Simulation summary

With LDA, we obtain for WPtSe2Te2 (P2/m) a density of states within about 0.2 eV of the Fermi level of 0.606 states/eV per atom. Calculations on BaHfH6 (R-3m) with PW91 yield a density of states within about 0.2 eV of the Fermi level of 0.077 states/eV per atom. With WC, we obtain for W3Re (P2/m, monoclinic) a density of states within about 0.2 eV of the Fermi level of 0.716 states/eV per atom and a mean Fermi velocity of 6.154 10⁵ m/s. Calculations on BiRuO3 (Pm-3m, cubic) with GGA-PBE yield a density of states within about 0.2 eV of the Fermi level of 0.706 states/eV per atom, a spin polarisation near the Fermi level of -48.15 % and a largest spin moment on one atom of 0.691 μB.